Mn-Pd-Cu compound MnPd4Cu4, (110) thin film, about 11 Å thick (on the ordered crystal's own axes), with Au for the outermost Cu by vdW-DF2 -> work function 5.40 eV